Computed values

Q: What does HSE06 hybrid DFT give for Ca5Ir3O12 [P-62m]?
A: The average DOS within approximately ±0.4 eV of the Fermi level is 0.287 states/eV per atom.

Q: What does PBEsol+D3 give for a neutral Al-on-Zn antisite (next to 3 Al and 6 Mg) in MgZnAl [P31m] (27-atom cell)?
A: The average DOS within approximately ±0.4 eV of the Fermi level is 0.328 states/eV per atom.

Task: estimate the r2SCAN meta-GGA result for the point defect C(O) in spinel Mg2VO4 (substitution level 1/16).
Answer: average DOS within approximately ±0.4 eV of the Fermi level 0.201 states/eV per atom, spin polarization P close to the Fermi level 65.46 %, net spin magnetisation per cell 2 Bohr magnetons and highest spin magnetic moment among all atomic sites 0.799 Bohr magnetons

Task: estimate the DFT (PBEsol) result for ZrNbCN [P3m1, trigonal].
Answer: average DOS within approximately ±0.4 eV of the Fermi level 0.230 states/eV per atom

Q: What does DFT-LDA give for the point defect Sc(P)[0] in Sc2Rh5P2 [P4/mmm, tetragonal] (36 atoms/cell)?
A: The average DOS within approximately ±0.4 eV of the Fermi level is 0.539 states/eV per atom.

Task: estimate the HSE06 hybrid DFT result for Hf4Co7Si6 [Im-3m, cubic].
Answer: average DOS within approximately ±0.4 eV of the Fermi level 0.411 states/eV per atom

Task: estimate the DFT (PBEsol) result for a neutral F interstitial in K2IrF6 [P-3m1] (27-atom cell).
Answer: average DOS within approximately ±0.4 eV of the Fermi level 0.380 states/eV per atom, spin polarization P close to the Fermi level -56.98 %, net spin magnetisation per cell 2 Bohr magnetons and highest spin magnetic moment among all atomic sites 0.556 Bohr magnetons

Q: What does optB88-vdW give for Sr2AuAl7 [P4mm, tetragonal]?
A: The average DOS within approximately ±0.4 eV of the Fermi level is 0.293 states/eV per atom.